Calculated properties

compound & symmetry & system & functional & remark & result \\
\hline
interstitial In in amorphous Ni$_{55}$W$_{45}$ & - & largest interstitial voids as initial sites, relaxed, arithmetic mean over sites & r2SCAN & this method missed its lab check; a learned potential made the glass; other atoms move most in some hops; some hops end in hardly any well; single hops understate the barrier to diffusion & barrier of the easiest single hop 2.27 eV \\
4H-carborundum & P6$_3$mc & Ge$_\text{Si}$–S$_\text{C}$, on the C h site and the Si h site, net spin polarization 0 μB in the +2 charge state and 1 μB in the +1 charge state & HISS & the pair isn't bound at some charges; from an extrapolated curve; such barriers missed their lab check, and real ones can be far lower & classical capture barrier from the configuration-coordinate curves (electron capture at charge +2) 0.01 eV; Marcus capture barrier (electron capture at charge +2) 0.00 eV; Marcus capture barrier (hole capture at charge +1) 2.09 eV \\
Mo(CH$_2$CHCH$_2$)$_4$* → Mo(CH$_2$CHCH$_2$)$_3$(CH$_2$CHCH)* + H* on Mo(110) precovered with 2.9 CH$_2$CHCH$_2$/nm² & - & simulation cell of 1.75 nm² in the surface plane & RPBE//rev-vdW-DF2 & the layer rearranges into a higher form than its reference, and a lower one may exist; the search may have missed a lower arrangement of the layer; a lower path may have been missed; any barrier to entering the layer is left out & energy of the transition state relative to the gas-phase reactant 1.99 eV \\
aqueous [Co(C$_5$H$_7$O$_2$)(H$_2$O)$_4$]²⁺/⁺ couple & - & ligand, in any protonation state: acetylacetonate & r2SCAN-D4/SMD//B3LYP-D4 with 12 explicit outer waters & the method's mean absolute error on like measurements is 0.30 V & standard reduction potential vs SHE 0.49 V \\
amorphous Ga-Zn mixed oxide with a molar Ga-to-Zn ratio of 2:1 & - & Ga atom (bonded to 4 O; 3.67 Å from the defect) at an O vacancy holding two H (charge +2; as one H on metal and a hydroxyl; the missing O was bonded to 2 Ga and 1 Zn; nearest metals Zn at 1.7 Å, Ga at 1.8 Å, Ga at 3.1 Å, Ga at 3.3 Å and Ga at 3.3 Å) & r2SCAN & not checked against measurements; a learned potential made the glass; includes a lasting rearrangement of the glass; without the cell's charged background, about 0.2 eV higher per unit of positive charge; with the core hole its sign may differ & initial-state Ga 1s binding-energy shift (relative to its element's mean in the defect-free film) 0.12 eV; initial-state Ga 1s binding-energy shift (relative to the same atom without the defect) 0.23 eV \\
OH-terminated amorphous InGaZnO$_4$ (6.9 OH nm⁻²) & - & band of the Al-O stretch of O bonded to Al and two Zn (mixed with the skeletal bend at Zn bonded to four O; one mode per cell) at the reacting site before the step O-AlCl2* + H2O → O-AlCl(OH)* + HCl (earlier: AlCl3 monomer binds at O-H and loses Cl as HCl), lateral cell size 1.2 nm² & r2SCAN+rVV10 & one small patch, and a learned potential made the glass & mean length of the stretching bonds 1.727 Å; Cartesian force constant between the bond's two atoms (along the bond) 18.8 eV/Å²; share of the named motion in the band 57 % \\
Ta segregated to the coincidence interface between W(001) and TiN(001) & - & A = 0.80 nm² per solute, coincidence lattice of 8:9 surface meshes, azimuthal rotation 45°, TiN strained by -0.2% and -0.2% & r2SCAN & not checked against measurements; an idealized interface, with no sites tried inside the TiN & free-surface segregation energy from a substitutional site in bulk W (negative if bound) (solute on the W fracture surface) -0.60 eV \\
hafnium zirconate & Pc & Al$_\text{Hf}$–Ta$_\text{Hf}$, polar orthorhombic phase, Hf and Zr in alternate (001) planes, charge +1, spin 1/2, about C1 symmetry, nucleus: Zr with 7 O at 2.01 to 2.37 Å, 2.37 Å from the atom with the most spin & r2SCAN on HSE06 geometries & the isotropic part is numerically unsure by about 3 MHz; the isotropic part lacks core polarization; in a test radical the isotropic part was over 25% off the all-electron value & isotropic ⁹¹Zr hyperfine coupling a 3.22 MHz \\
cubic yttrium sesquioxide & Ia$\bar{3}$ & Co$_\text{Y}$, charge -2, spin 1, on the Y site with 6 O at a mean 2.28 Å, about C1 symmetry, nucleus: O with 4 Y at 2.24 to 2.30 Å, 3.74 Å from the atom with the most spin & r2SCAN on HSE06 geometries & - & quadrupole coupling eQVzz/h of ¹⁷O -0.80 MHz; net spin on the atom (in its Voronoi cell) -0.019 electrons \\
amorphous SiO2 with 1.4 free OH per nm² & - & reaction Si* + 4 HCOOH(g) → Si vacancy holding 4 H + Si(HCOO)4(g) at a top Si atom (originally bonded to 4 O), 1.45 nm² cell & ωB97M-V//r2SCAN+rVV10 & r2SCAN+rVV10 missed its lab check on which materials etch; a state may be metastable; another Si also takes a fifth neighbour, which the equation doesn't show; one patch of a glass that a learned potential made; the site is in a strained three-membered ring; the surface is metastable, as it has a lower form & overall reaction energy per atom removed -1.54 eV \\
PtAl2 & Fm-3m & I trapped at a vacancy of Al, I next to 4 Pt and 6 Al & r2SCAN & - & Bader charge of I -0.09 e; Bader volume of I 24.8 Å³ \\
pristine tungsten (110) substrate & - & C atom (bonded to H, 2 C and Zr, and to W of the surface; one of 2 alike) of intact adsorbed ZrCp(NMe2)3, surface coverage 0.88 nm⁻² & r2SCAN ΔSCF on r2SCAN+rVV10 geometries & not checked against measurements; partly dissociated, with a bond stretched by over 18% & core-level C 1s binding-energy shift (relative to C bonded to H, 2 C and Zr in gaseous ZrCp(NMe2)3, after adding the adsorbate-free surface's work function) -0.76 eV; initial-state part of the C 1s shift (relative to C bonded to H, 2 C and Zr in gaseous ZrCp(NMe2)3, after adding the adsorbate-free surface's work function) 1.82 eV; final-state (screening) part of the C 1s shift (relative to C bonded to H, 2 C and Zr in gaseous ZrCp(NMe2)3, after adding the adsorbate-free surface's work function) -2.58 eV \\
β-trisilicon tetranitride & P6$_3$/m & C$_\text{Si}$–Mg$_\text{Si}$, charge -1, spin 1/2, about C1 symmetry, nucleus: C with 3 N at 1.31 to 1.42 Å, part of the defect, 2.65 Å from the atom with the most spin & HSE06 & - & principal ¹³C hyperfine value (smallest in size) -0.44 MHz; principal ¹³C hyperfine value (middle in size) -0.67 MHz; principal ¹³C hyperfine value (largest in size) 1.40 MHz; core-polarization part of the isotropic ¹³C hyperfine coupling -0.04 MHz \\
amorphous Ga-Zn oxide (Ga:Zn = 5:1) & - & O atom (bonded to 3 Ga; 2.78 Å from the defect) at an O vacancy holding one H (charge -1; as H on metal; the missing O was bonded to 3 Ga; nearest metals Ga at 1.5 Å, Ga at 1.5 Å, Ga at 1.8 Å, Ga at 3.3 Å and Ga at 3.5 Å) & r2SCAN & such values missed their lab check; a learned potential made the glass; metals trap two of the electrons & quadrupole coupling C_Q of ¹⁷O 4.68 MHz; field-gradient asymmetry η 0.04 \\
TiO$_2$-terminated tetragonal SrTiO$_3$ (001), originally clean, after adsorbing 2.5 HF per square nanometre & - & lateral cell area of 1.21 nm² & r2SCAN+rVV10 & a rebuilt layer, which a real surface needn't reach & mean Bader charge before the modification (surface O bonded to 1 H of the added atoms) -1.25 e; mean Bader charge after the modification (surface O bonded to 1 H of the added atoms) -1.30 e; mean length of the intact back bonds to Sr, Ti before the modification (surface O bonded to 1 H of the added atoms) 2.313 Å; mean length of the intact back bonds to Sr, Ti after the modification (surface O bonded to 1 H of the added atoms) 2.616 Å \\
inward diffusion of O at the Si-terminated ZrSi2(021) surface & - & axes c < a < b, 1.6 O atoms/nm², from its most stable site up to 2.58 Å deep to that 2.58 to 5.16 Å deep & BEEF-vdW on rescaled rev-vdW-DF2 geometries & not checked against measurements; not the effective barrier, as the route passes a lower minimum that would trap the atom & energy of the saddle point relative to the starting site (without zero-point energy) 1.09 eV \\
an As vacancy near the interface of pseudomorphic Al0.25Ga0.75As on GaAs(001) & - & 5.0 Å into the Al0.25Ga0.75As from interface 1, at a site bonded to 1 Al + 3 Ga & HSE06 & one site in one model; a metastable level; this method missed its lab check & transition level above valence band of GaAs (+3/+2) 0.03 eV; transition level below conduction band of GaAs (+3/+2) 1.21 eV; transition level above valence band of Al0.25Ga0.75As (+3/+2) 0.17 eV; transition level below conduction band of Al0.25Ga0.75As (+3/+2) 1.40 eV \\
α-PdCl2(110) & - & reaction Pd* + Cl* + H2O(g) → Pd(OH)* + HCl(g) at a top Pd atom (originally bonded to 4 Cl), 1.55 nm² cell & RPBE//r2SCAN+rVV10 & not checked against measurements & reaction energy of the ligand's uptake 0.69 eV \\
gas-phase silylation reaction SiF$_4$ + SiH$_2$Cl$_2$ → SiHCl$_2$SiF$_3$ + HF & - & - & transition-state theory with Eckart tunneling on CCSD(T)//ωB97X-D3(BJ) & not checked against measurements & log10 of the rate constant in cm³ molecule⁻¹ s⁻¹ (100 °C, high-pressure limit) -58.9; log10 of the rate constant in cm³ molecule⁻¹ s⁻¹ (200 °C, high-pressure limit) -49.4; log10 of the rate constant in cm³ molecule⁻¹ s⁻¹ (300 °C, high-pressure limit) -43.1; log10 of the rate constant in cm³ molecule⁻¹ s⁻¹ (400 °C, high-pressure limit) -38.7 \\
rutile germanium(IV) oxide & P4$_2$/mnm & Fe$_\text{Ge}$, charge -1, spin 5/2, about D2h symmetry, nucleus: Ge with 6 O at 1.84 to 1.93 Å, 2.87 Å from the atom with the most spin, mean of 2 alike & r2SCAN on HSE06 geometries & - & quadrupole coupling eQVzz/h of ⁷³Ge -23.4 MHz; net spin on the atom (in its Voronoi cell) 0.004 electrons \\
aqueous acid attack by H$_3$O⁺ on cluster-modeled ZrO$_2$ (Zr(OH)$_3$-OZr(OH)$_3$) with hydrolytic Zr-O bond rupture & - & hydrolysis route, +1 explicit H2O, 1 M etchant & r2SCAN-D4/SMD//B3LYP-D4 & this method missed its lab check; a structure keeps a stray imaginary mode; includes the metal's uptake of water; the metal may hold too few waters; with so few waters the separated reactants lie too high, so the etchant seems too reactive; forms with a further bridge, which can be much lower, were left out & Gibbs energy of the reactant complex relative to the separated reactants (25 °C) -69.0 kJ/mol \\
gaseous IrCp(vtms)⁻ & - & doublet, rearranged, anion of: (cyclopentadienyl)(vinyltrimethylsilane)iridium & ωB97X-D3(BJ) & - & shortest Ir-C distance 2.071 Å \\
hydroxylated monoclinic HfO$_2$($\bar{1}$11) surface bearing 2.3 terminal OH, 2.3 bridging OH and 2.3 H$_2$O per nm² & - & reaction O-H* + BCl3 → O-BCl2* + HCl (first ligand exchange), periodic cell with a 1.31 nm² cross section & rev-vdW-DF2//r2SCAN+rVV10 & not checked against measurements; includes a rearrangement of the surface; other bonds change too & adsorption energy before reaction (negative if bound) -1.97 eV \\
reaction AlH2(EtCp)* → AlH2* + (EtCp)* on Al-terminated NiAl(100) & - & - & RPBE//rev-vdW-DF2 & the barrier may be far too high, as the top wasn't joined to the reactant; no saddle, as the path falls straight to the products & energy of the proposed path's top relative to the gas-phase reactant -1.58 eV \\